{"formula": "KTaO₃", "sg": "Pm3̄m, no. 221", "case": "point defect As_{Ta}, with 25% arsenic", "xc": "DFT-PBEsol", "remark": "doubtful: two programs disagree under PBEsol", "extinction coefficient at 193 nm": 0.938}
{"formula": "LiRhSe₂", "sg": "P3̄m1, no. 164", "case": "point defect Rhᵢ⁰, calculated in a cell of 36 atoms", "xc": "DFT (r2SCAN)", "remark": "doubtful", "extinction coefficient at 193 nm": 1.631}
{"formula": "Sc₂VAsO₈", "sg": "I4̄m2, no. 119", "xc": "DFT-PBEsol", "remark": "doubtful: two programs disagree under PBEsol", "extinction coefficient at 193 nm": 1.485}